Simulation summary

[r²SCAN+rVV10] amorphous SiO2 surface with an F coverage of 4.1 nm⁻², ligand transfer F* + Ga(CH3)3 → CH3* + GaF(CH3)2, which hands CH3 to a top Si atom (originally bonded to 3 O and 1 F), A = 1.45 nm² per surface cell (remark: one patch of a glass that a learned potential made; the surface is metastable, as it has a lower form): interatomic C-Si distance in the activated complex (bond made by the reaction) = 2.10 angstrom, interatomic Ga-F distance in the activated complex (bond made by the reaction) = 2.01 angstrom, gallium-carbon distance in the transition-state geometry, for the bond that breaks = 2.27 angstrom, fluorine-silicon distance in the transition-state geometry, for the bond that breaks = 1.71 angstrom, ν_imag of the transition state (lower bound) = 66 cm-1